| Compound | Space group | System | Functional | Remark | ρλ product along [001] [10⁻¹⁶ Ω m²] |
|---|---|---|---|---|---|
| La2Rh3Ge | R-3m | on the lattice of Y2Rh3Ge | DFT (r2SCAN) | - | 10.15 |
| SbZn2 | P63/mmc, #194 | - | DFT-PBEsol | - | 6.678 |
| AuGe2NiY | I-4m2, #119 | same cell size and shape as YCuNiGe2 | DFT-PBEsol | - | 9.086 |
| AgMgY4 | P4/mmm, #123 | - | DFT (r2SCAN) | - | 22.18 |
| As2BaNiZn | I-4m2, #119 | - | DFT (r2SCAN) | - | 26.40 |
| NbSiV | P4/nmm, #129 | - | DFT-PBEsol | - | 13.15 |
| Au2InPt | I4/mmm, #139 | - | DFT-PBEsol | doubtful | 9.117 |
| IrNiP2Sr | I-4m2, #119 | same cell size and shape as CaIrNiP2 | DFT-PBEsol | - | 11.80 |
| Au5Y | P6/mmm, #191 | same cell size and shape as YZn5 | DFT-PBEsol | - | 8.038 |
| alpha-Sc | - | - | MS-B86bl | - | 5.257 |
| C2MoV2 | R-3m, #166 | same cell size and shape as TiV2C2 | DFT-PBEsol | - | 5.616 |
| AgIn3Ni | P3m1, #156 | - | DFT (r2SCAN) | - | 21.88 |
| ordered Ta0.2Nb0.8 | I4/mmm, #139 | - | DFT (r2SCAN) | - | 4.867 |
| Nb2MoAu2 | I4/mmm | - | DFT (r2SCAN) | - | 13.11 |
| Sb2Sc3Te | P-3m1, #164 | - | DFT (r2SCAN) | - | 30.83 |
| SeZr2 | P4/nmm, #129 | - | DFT (r2SCAN) | - | 69.69 |
| Cu3GeY | P4mm, #99 | same cell size and shape as YPt3Ge | DFT (r2SCAN) | - | 11.62 |
| Au2Ga3Y | P6/mmm, #191 | same cell size and shape as YRh2Ga3 | DFT (r2SCAN) | doubtful | 16.54 |
| Si2Ta | P4/nmm, #129 | same cell size and shape as TaGe2 | DFT (r2SCAN) | - | 22.22 |
| AlB2-type B2Zr | - | - | DFT-PBEsol | - | 24.13 |
| MoRu2 | P-6m2, #187 | - | DFT (r2SCAN) | - | 8.529 |
| CaPtZn2 | P4/mmm, #123 | - | BLYP | - | 10.91 |
| MgCu2ZnGa2 | P-3m1 | on the lattice of MgIr2ZnGa2 | DFT-PBEsol | - | 8.626 |
| LaSiSn2Zn | I4mm, #107 | - | DFT (r2SCAN) | - | 77.18 |
| LaPtGe3 | I4mm | - | DFT (r2SCAN) | - | 42.24 |
| AgY2 | P4/mmm, #123 | - | DFT (r2SCAN) | - | 38.24 |
| AlGeSc | I4/mmm, #139 | - | DFT (r2SCAN) | - | 15.23 |
| Al3AuRu2 | P4/mmm, #123 | - | DFT (r2SCAN) | - | 25.37 |
| MoSi2Ti3 | P-3m1, #164 | same cell size and shape as Ti3MoAl2 | DFT-PBEsol | - | 10.58 |
| Al2Zn3 | I4/mmm, #139 | - | DFT-PBEsol | - | 6.942 |
| Au2Nb3 | I4/mmm, #139 | - | DFT-PBEsol | - | 16.21 |
| ZrMo2B2 | I4/mmm | - | DFT (r2SCAN) | - | 13.30 |